At the RPBE//rev-vdW-DF2 level, adsorbed Al(C2H5)Cl2 on Al-terminated RuAl(100) (remark: the same calculation in rev-vdW-DF2 missed its lab check on binding energies) shows a ΔG_ads (harmonic approximation, 200 °C, 10 Pa) of 0.10 eV, a ΔG_ads (harmonic approximation, 300 °C, 10 Pa) of 0.38 eV and a ΔG_ads (harmonic approximation, 400 °C, 10 Pa) of 0.66 eV.
At the LAK + Landauer transport level, the fcc Ir(111) / Pd3Si-terminated Fe2P-type Pd2Si(0001) junction (listed from the bottom up, matched at 16:3 surface cells, strained by up to 1.5%, each crystal's close-packed rows turned from the last one's by 21°) (remark: the same calculation in r2SCAN missed its lab check on sharp joins of pure metals; an idealized interface) shows a Sharvin-corrected specific resistance of 2.54 fΩ m², an average electron reflection coefficient, incident from the bottom Ir of 85.6 %, a ⟨R⟩ from the top Pd2Si side of 46.8 % and a Landauer conductance per unit area of 0.2604 ×10¹⁵ S/m².
At the DFT (r2SCAN) level, the 13 non-hydroxyl O atoms (those within 4 Å of the defect) at interstitial H (charge -1; as a hydroxyl; nearest metals In at 2.5 Å, In at 2.6 Å, Zn at 2.6 Å, Zn at 2.7 Å and In at 2.9 Å) in amorphous phase of In-Ga-Zn-O with 5:1:6 cation stoichiometry (remark: not checked against measurements; a learned potential made the glass; it may ionize in a larger cell; metals trap two of the electrons, and in HSE06 such forms are almost never as stable as charge +1; includes a lasting rearrangement of the glass; without the cell's charged background, about 0.2 eV higher per unit of positive charge) shows an average defect-induced change in the initial-state O 1s binding energy of the same atoms of -0.07 eV.
According to B2GP-PLYP-D3(BJ)//ωB97X-D3(BJ), the gas-phase dissociative ionization e⁻ + SiMe2(iBu) → SiMe2 + iBu⁺ (rearranged) + 2 e⁻ (remark: not checked against measurements) has a thermodynamic energy threshold E_thr at 0 K of 9.05 eV.